ωB97M-V//PBE0-D3(BJ) gives the gas-phase reaction Mo(NtBu)2(OiPr)2 → Mo(NtBu)2(OH)(OiPr) + propene (remark: not checked against measurements) a reaction enthalpy at 298 K of 71.7 kJ/mol, a Gibbs energy of reaction at 298 K and 1 bar of 14 kJ/mol, a Gibbs energy of reaction at 500 K and 1 bar of -27 kJ/mol and a Gibbs energy of reaction at 700 K and 1 bar of -69 kJ/mol.

ωB97M-V//ωB97X-D3(BJ) predicts that the gas-phase protolysis GeH4 + HCOOH → GeH3OCHO + H2 has a reaction enthalpy at 298 K of -24.3 kJ/mol, a Gibbs energy of reaction at 100 °C and 1 bar of -15.8 kJ/mol, a Gibbs energy of reaction at 200 °C and 1 bar of -14.1 kJ/mol, a Gibbs energy of reaction at 300 °C and 1 bar of -12.7 kJ/mol and a Gibbs energy of reaction at 400 °C and 1 bar of -11.7 kJ/mol.